Calculated properties

When ThIrSb (space group F-43m) is calculated with hybrid DFT (HSE06), the ω of the strongest Raman line (ω > 50 cm⁻¹, HSE06) is 104 cm-1, the absolute Raman efficiency of the dominant line above 50 cm⁻¹ at the HSE06 level is 31333.8 10⁻⁹ per cm and steradian, the HSE06 Raman efficiency summed over all non-longitudinal modes above 50 cm⁻¹ is 33495.4 10⁻⁹ per cm and steradian, the HSE06 area fraction of the strongest peak in the Raman spectrum is 94 % and the ω_max(Γ) in HSE06 without LO-TO splitting is 157 cm-1.